Computed values

Crystal & Symmetry & System & lab value & Functional & Enthalpy of formation [eV atom⁻¹] \\
\hline
CuGa2O4 & Pmma & - & CuGa2O4 (Fd-3m): formation enthalpy = -1228 kJ/mol (298 K) & r²SCAN+U & -1.73 \\
N3WY & Cc & - & - & r2SCAN & -1.05 \\
As4BaCo2Nb2 & P-6m2 & - & - & r2SCAN & -0.60 \\
Ir2Pd2S5 & Pna2_1 & - & - & r²SCAN+rVV10 & -0.34 \\
BiCs2Cu3F11 & Cm & - & - & HSE06 & -2.24 \\
Mn2VSbTe2 & Cmcm & - & - & r²SCAN+rVV10 & -0.41 \\
O6OsPb2Sc & Ima2 & - & - & r2SCAN & -1.78 \\
Co2ScSn & I4/mmm & - & - & r2SCAN & -0.34 \\
As3Cu2SrTa & P4_2/mnm & - & - & r2SCAN & -0.55 \\
CsF3Mn2Te & I-4m2 & - & - & r2SCAN & -2.18 \\
Cu3Ge2Y & P6/mmm & - & - & r2SCAN & -0.26 \\
NbNi & Pmc2_1 & spin-unpolarized & NbNi (phase not stated): formation enthalpy = -45.2 kJ/mol & r2SCAN & -0.21 \\
Al8Fe3Mo & P4/mmm & - & - & r2SCAN & -0.20 \\
Br7IrPt & C222_1 & - & - & r²SCAN+rVV10 & -0.32 \\
BaBi2O9Ra3 & P-1 & spin-unpolarized & - & r2SCAN & -2.10 \\
CuMg4O10V2 & C2/m & - & - & HSE06 & -2.39 \\
MoO7ScV & P-1 & - & - & r²SCAN+rVV10 & -2.70 \\
Al2B2Mn3Re3Y2 & Cm & - & - & r2SCAN & -0.29 \\
Gd2Mo3O12 & C2/c & - & - & r2SCAN & -2.70 \\
NbMoMn3P5 & Pmn21 & - & - & r²SCAN+rVV10 & -0.70 \\
As4Ga4SZn & R3m & - & - & HSE06 & -0.53 \\
Pt2ScTh & Fm-3m & - & - & r2SCAN & -1.10 \\
CoBTe3 & C2/m & - & - & r²SCAN+rVV10 & 0.11 \\
Ca2O5Ru & P2_12_12_1 & - & - & r2SCAN & -2.16 \\